Simulation summary

| Formula | Case | Functional | Remark | Log10 of the rate of crossing the barrier in s⁻¹ (from the gas at 1 Torr, per free site, 400 °C) | Log10 of the rate of crossing the barrier in s⁻¹ (from the gas at 1 Torr, per free site, 600 °C) | Log10 of the rate of crossing the barrier in s⁻¹ (from the gas at 1 Torr, per free site, 800 °C) | Log10 of the rate of crossing the barrier in s⁻¹ (from the gas at 1 Torr, per free site, 1000 °C) | Log10 of the rate constant of crossing the barrier in s⁻¹ (from the adsorbed state, 400 °C) | Log10 of the rate constant of crossing the barrier in s⁻¹ (from the adsorbed state, 600 °C) |
|---|---|---|---|---|---|---|---|---|---|
| Si(111) with hydrogen termination | reaction SiCl4(g) + H* → SiCl3* + HCl(g) (exchange with a surface group; the two bonds swap partners) at a surface Si atom, 1.15 nm² cell | transition-state theory on rev-vdW-DF2//r²SCAN+rVV10 | not checked against measurements | -13.4 | -9.6 | -7.2 | -5.5 | -4.6 | -0.5 |